Calculated properties

Si dangling bond (backed by two C and one N) with added OH near the interface of nitrided SiO2 on 4H-SiC(11-20), 0.7 Å into the 4H-SiC from interface 1 / HISS (remark: one site in one model; the site was built around H, so may be tight; a lower structure may be missing; its depth differs with its charge; not checked against measurements) / passivation reaction energy (negative if exothermic) exchanging atoms with O2 molecules and H2 molecules (Fermi level at mid-gap of 4H-SiC) -5.39 eV / passivation reaction energy (negative if exothermic) from H2O, releasing 1/2 H2 (Fermi level at mid-gap of 4H-SiC) -2.63 eV
Ga dangling bond with three N back-bonds and added OH near the SiO2 interface on the polar faces of Al0.25Ga0.75N, 0.6 Å into the Al0.25Ga0.75N from interface 1, the metal face, (0001), of Al0.25Ga0.75N against SiO2 / DFT-r2SCAN (remark: one site in one model; the site was built around H, so may be tight; a lower structure may be missing; the passivant also bonds to other atoms; not checked against measurements) / passivation reaction energy (negative if exothermic) exchanging atoms with O2 molecules and H2 molecules (Fermi level at mid-gap of Al0.25Ga0.75N) -3.38 eV / passivation reaction energy (negative if exothermic) from H2O, releasing 1/2 H2 (Fermi level at mid-gap of Al0.25Ga0.75N) -0.89 eV
In dangling bond (backed by two P and one O) with added OH near the interface of Al2O3 on In-terminated InP(001), 0.4 Å into the InP from interface 1, the upper cation-terminated (001) face of InP against Al2O3 / DFT-HSE06 (remark: one site in one model; includes a wider rearrangement of the stack; the site was built around H, so may be tight; a lower structure may be missing; the passivant also bonds to other atoms; not checked against measurements) / passivation reaction energy (negative if exothermic) exchanging atoms with O2 molecules and H2 molecules (Fermi level at mid-gap of InP) -2.92 eV / passivation reaction energy (negative if exothermic) from H2O, releasing 1/2 H2 (Fermi level at mid-gap of InP) -0.30 eV
Si(110) surface covered with SiO2, Si dangling bond (backed by three Si, a centre of the Pb family) with added OH near the interface, 0.8 Å into the Si from interface 2 / DFT-HSE06 (remark: one site in one model; the site was built around H, so may be tight; a lower structure may be missing; not checked against measurements) / passivation reaction energy (negative if exothermic) exchanging atoms with O2 molecules and H2 molecules (Fermi level at mid-gap of Si) -3.89 eV / passivation reaction energy (negative if exothermic) from H2O, releasing 1/2 H2 (Fermi level at mid-gap of Si) -1.28 eV